* ZrSb, (001) film, about 8 Å thick, with Ga for the outermost Sb: PBEsol mean NN distance 2.863 Å, thickness d from the bottommost to the topmost atom 6.069 Å, shortest interatomic distance between a substituted site and the remainder of the film 2.817 Å
* TiMo (space group Cmmm), (100) surface, 9.5 Å film: PBE mean NN distance 2.622 Å, film thickness t from the outermost nuclear positions 7.825 Å, shortest interatomic distance d_min 2.573 Å
* GaAlNP(11-20) slab (space group P3m1), 6.9 Å thick layer: PBEsol mean NN distance 1.980 Å, film thickness t from the outermost nuclear positions 6.385 Å, shortest interatomic distance d_min 1.825 Å
* LuSc2N3(10-10) slab (space group P-3m1), 11.2 Å thick layer: PBEsol mean NN distance 2.123 Å, film thickness t from the outermost nuclear positions 9.683 Å, shortest interatomic distance d_min 1.972 Å
* LaCu2Sn2 (space group P4/nmm), (100) surface, 9.0 Å film: PBE mean NN distance 2.731 Å, film thickness t from the outermost nuclear positions 7.527 Å, shortest interatomic distance d_min 2.579 Å
* Cs2NaInCl6(110) slab (space group Fm-3m), 11.1 Å thick layer: r2SCAN mean NN distance 2.752 Å, film thickness t from the outermost nuclear positions 10.89 Å, shortest interatomic distance d_min 2.435 Å
* Ru2Pt(001) slab (space group Immm), 12.2 Å thick layer: PBEsol mean NN distance 2.617 Å, film thickness t from the outermost nuclear positions 10.53 Å, shortest interatomic distance d_min 2.594 Å
* ilmenite-type ZnSnO3(10-11) slab (space group R-3), 8.9 Å thick layer: PBE mean NN distance 2.004 Å, film thickness t from the outermost nuclear positions 8.746 Å, shortest interatomic distance d_min 1.922 Å